Calculations on CoSbF6 (P-1) with r2SCAN+U+rVV10 yield a largest atom-resolved magnetic moment of 2.63 μ_B, a spontaneous magnetization of 0.00 T and a magnetic energy difference ΔE = E_other − EFM (lowest-energy other order) of -8 meV per magnetic atom. Calculations on CuCo2O3 (P63mc) with r2SCAN+U yield a largest atom-resolved magnetic moment of 2.34 μ_B, a spontaneous magnetization of 0.00 T and a magnetic energy difference ΔE = E_other − EFM (lowest-energy other order) of -102 meV per magnetic atom. With r²SCAN, we obtain for U2TiC2 (Pm) a largest atom-resolved magnetic moment of 1.03 μ_B, a spontaneous magnetization of 0.04 T and an unsigned degree of spin polarisation at EF of 2 %. Calculations on Pt2MnAl (I4/mmm) with r²SCAN yield a largest atom-resolved magnetic moment of 3.97 μ_B, a spontaneous magnetization of 0.88 T, an unsigned degree of spin polarisation at EF of 15 % and a magnetic energy difference ΔE = E_other − EFM (lowest-energy other order) of 53 meV per magnetic atom. With r²SCAN, we obtain for KMnF6 (R-3) (remark: the magnetic order is undecided) a largest atom-resolved magnetic moment of 1.73 μ_B, a spontaneous magnetization of 0.22 T and a magnetic energy difference ΔE = E_other − EFM (lowest-energy other order) of 1 meV per magnetic atom. Calculations on VFe (I4/mcm) with r²SCAN yield a largest atom-resolved magnetic moment of 2.30 μ_B, a spontaneous magnetization of 0.00 T, an unsigned degree of spin polarisation at EF of 0.00 % and a magnetic energy difference ΔE = E_other − EFM (lowest-energy other order) of -10 meV per magnetic atom. Measurements on VFe (CuZn type, Pm-3m) find a saturation moment per atom of 0.49 μB (0 K, ordered state). Measurements on VFe (Pm-3m) find an ordered moment of 0.91 μB (for Fe, ordered alloy, average Fe moment). With r2SCAN+U, we obtain for FeInO3 (R3m) a largest atom-resolved magnetic moment of 3.83 μ_B, a spontaneous magnetization of 0.00 T and a magnetic energy difference ΔE = E_other − EFM (lowest-energy other order) of -197.7 meV per magnetic atom. Calculations on CaCr2Te4 (Fd-3m) with r2SCAN+rVV10 yield a largest atom-resolved magnetic moment of 3.26 μ_B, a spontaneous magnetization of 0.33 T and a magnetic energy difference ΔE = E_other − EFM (lowest-energy other order) of 25.8 meV per magnetic atom. Calculations on MnS2 (P42/nmc) with r2SCAN+rVV10 yield a largest atom-resolved magnetic moment of 3.09 μ_B, a spontaneous magnetization of 0.56 T, an unsigned degree of spin polarisation at EF of 100 % and a magnetic energy difference ΔE = E_other − EFM (lowest-energy other order) of 47 meV per magnetic atom. Experiment gives MnS2 (Pa-3) an ordered moment of 5 μB (for Mn, 4.2 K). With r2SCAN+rVV10, we obtain for TiRuTeO7 (C2221) (remark: the magnetic order is undecided) a largest atom-resolved magnetic moment of 1.02 μ_B, a spontaneous magnetization of 0.22 T, an unsigned degree of spin polarisation at EF of 99 % and a magnetic energy difference ΔE = E_other − EFM (lowest-energy other order) of 0.0 meV per magnetic atom. Calculations on Cu2ScO4 (I41/a) with r²SCAN yield a largest atom-resolved magnetic moment of 0.56 μ_B and a spontaneous magnetization of 0.00 T. With r2SCAN+U, we obtain for CaTi4O8 (P-1) a largest atom-resolved magnetic moment of 0.65 μ_B, a spontaneous magnetization of 0.00 T and a magnetic energy difference ΔE = E_other − EFM (lowest-energy other order) of -3 meV per magnetic atom. With r2SCAN+rVV10, we obtain for MnRhBi3 (Cmmm) a largest atom-resolved magnetic moment of 4.20 μ_B, a spontaneous magnetization of 0.00 T, an unsigned degree of spin polarisation at EF of 0.00 % and a magnetic energy difference ΔE = E_other − EFM (lowest-energy other order) of -25 meV per magnetic atom. Calculations on KMn4F12 (R-3) with r2SCAN+U yield a largest atom-resolved magnetic moment of 4.13 μ_B, a spontaneous magnetization of 0.80 T and a magnetic energy difference ΔE = E_other − EFM (lowest-energy other order) of 40 meV per magnetic atom. With r2SCAN+rVV10, we obtain for V3AlBi (P21/m) a largest atom-resolved magnetic moment of 1.95 μ_B, a spontaneous magnetization of 0.00 T and an unsigned degree of spin polarisation at EF of 0.00 %. Calculations on NiMo2O7 (Pa-3) with r2SCAN+U+rVV10 yield a largest atom-resolved magnetic moment of 1.70 μ_B, a spontaneous magnetization of 0.00 T and a magnetic energy difference ΔE = E_other − EFM (lowest-energy other order) of -6 meV per magnetic atom. With r²SCAN, we obtain for Tl3Lu2CuCd3Zn3Mn2S13 (Cm) a largest atom-resolved magnetic moment of 4.16 μ_B, a spontaneous magnetization of 0.00 T and a magnetic energy difference ΔE = E_other − EFM (lowest-energy other order) of -104 meV per magnetic atom. Calculations on K3BaBi4MnFe7O20 (Pmm2) with r²SCAN yield a largest atom-resolved magnetic moment of 3.62 μ_B, a spontaneous magnetization of 0.00 T and a magnetic energy difference ΔE = E_other − EFM (lowest-energy other order) of -335 meV per magnetic atom. Calculations on FeV2O4 (I41/amd) with r²SCAN yield a largest atom-resolved magnetic moment of 3.46 μ_B, a spontaneous magnetization of 0.00 T, an unsigned degree of spin polarisation at EF of 100 % and a magnetic energy difference ΔE = E_other − EFM (lowest-energy other order) of -148 meV per magnetic atom. Experiment gives FeV2O4 (spinel, Fd-3m) a saturation moment per atom of 0.279 μB (4.2 K). Calculations on Co3B2 (P4/mbm) with r²SCAN yield a largest atom-resolved magnetic moment of 1.60 μ_B, a spontaneous magnetization of 1.13 T, an unsigned degree of spin polarisation at EF of 51 % and a magnetic energy difference ΔE = E_other − EFM (lowest-energy other order) of 52 meV per magnetic atom. Calculations on Li2Cr2B4O9(OH)3 (P1) with r2SCAN+U (remark: the magnetic order is undecided) yield a largest atom-resolved magnetic moment of 2.35 μ_B, a spontaneous magnetization of 0.35 T and a magnetic energy difference ΔE = E_other − EFM (lowest-energy other order) of 0.0 meV per magnetic atom. With r²SCAN, we obtain for Mn2Co4Ga (Immm) a largest atom-resolved magnetic moment of 3.20 μ_B, a spontaneous magnetization of 1.65 T, an unsigned degree of spin polarisation at EF of 15 % and a magnetic energy difference ΔE = E_other − EFM (lowest-energy other order) of 15 meV per magnetic atom. Calculations on Fe2Si (P-3m1) with r²SCAN yield a largest atom-resolved magnetic moment of 2.83 μ_B, a spontaneous magnetization of 0.00 T, an unsigned degree of spin polarisation at EF of 0.00 % and a magnetic energy difference ΔE = E_other − EFM (lowest-energy other order) of -27 meV per magnetic atom. With r²SCAN, we obtain for La4CoC3 (Pm-3m) a largest atom-resolved magnetic moment of 0.72 μ_B, a spontaneous magnetization of 0.21 T, an unsigned degree of spin polarisation at EF of 95 % and a magnetic energy difference ΔE = E_other − EFM (lowest-energy other order) of 13 meV per magnetic atom.